Simulation summary

According to r2SCAN, the Mg-Hf-Pt compound Mg2HfPt9 (No. 123) has a formation energy of -0.82 eV/atom. According to r2SCAN, MnAu3Zn (P21/m) has a largest spin moment within a sphere of 4.18 μB. According to r2SCAN, the La-Rh-Au compound La5RhAu2 (No. 55) has a plasma frequency of 2.30 eV, a rms Fermi velocity of 2.49 ×10⁵ m/s, a resistivity times mean free path of 25.3 ×10⁻¹⁶ Ω m², a lowest plasma frequency of 2.02 eV, a highest plasma frequency of 2.60 eV and a resistivity times mean free path along best axis of 20.1 ×10⁻¹⁶ Ω m². At the r2SCAN level, the Sc-Fe-Zn compound Sc3FeZn2 (No. 123) shows a magnetisation of 0.093 T and a spin polarisation at Fermi level of -31 %. At the r2SCAN level, Ca3HfNb3N8 (R-3m) shows a resistivity times mean free path along worst axis of 32.9 ×10⁻¹⁶ Ω m². At the r2SCAN level, ordered Hf0.5Ti0.5N (No. 123) shows a quadrupole coupling size (Ti) of 2.90 MHz and a highest NQR line (Ti) of 0.621 MHz. According to r²SCAN+rVV10, the francium gallium chloride FrGa3Cl8 (No. 12) has a distance to the next valence band of 0.67 eV. According to r2SCAN, the hafnium tantalum nitride HfTaN (No. 129) has an interband ε2 (3 eV) of 7.0 and an interband ε2 (5 eV) of 8.2. According to r2SCAN, the copper beryllium chromium sulfide CuBeCr4S8 (No. 216) has a nearest neighbours (Be–S) of 2.17 Å, a nearest neighbours (Cu–S) of 2.24 Å and a nearest neighbours (Cr–S) of 2.37 Å. At the HSE06 level, the calcium magnesium chromium nitride CaMg2CrN4 (No. 31) shows a theoretical least direct gap of 3.04 eV and a theoretical band gap with spin-orbit coupling of 2.87 eV. At the r2SCAN level, the barium copper scandium oxide Ba2Cu3ScO6 (No. 123) shows a mean electron effective mass of 1.10 m_e. At the r²SCAN+U level, MgV2O2F6 (No. 1) shows a field gradient Vzz (Mg) of -1.09 ×10²¹ V/m², a field gradient's asymmetry (Mg) of 0.90, a quadrupole coupling size (Mg) of 5.23 MHz and a highest NQR line (Mg) of 1.41 MHz. At the r2SCAN level, the La-Au-Al compound La4AuAl12 (No. 229) shows a nearest neighbours (Au–Al) of 2.73 Å, a nearest neighbours (Al–Al) of 2.85 Å and a nearest neighbours (La–Al) of 3.17 Å. According to r2SCAN, the Ca-Pt-Zn compound Ca3PtZn3 (No. 12) has a resistivity times mean free path along worst axis of 29.1 ×10⁻¹⁶ Ω m². At the r2SCAN level, the Hf-Ru-Zn compound HfRuZn11 (No. 12) shows a colour CIELAB (L*) of 79, a colour CIELAB (a*) of 2, a colour CIELAB (b*) of 2 and a colour CIELAB (C*) of 2. At the r2SCAN level, the Y-Pd-Au compound YPdAu2 (No. 69) shows an interband ε2 (3 eV) of 13 and an interband ε2 (5 eV) of 7.0.